DFT results

α-cristobalite SiO2(101) with 4.9 single silanols per nm², band of the O-H stretch of weakly hydrogen-bonded OH bonded to Si (the higher in wavenumber of 2 such; 3 modes per cell) at the reacting site before the step O-H* + SiPh(OMe)3 → O-SiPh(OMe)2* + MeOH, 1.6 nm² cell; GGA-PBEsol (remark: such values missed their lab check in r2SCAN+rVV10); harmonic wavenumber (intensity-weighted mean) 3588 cm-1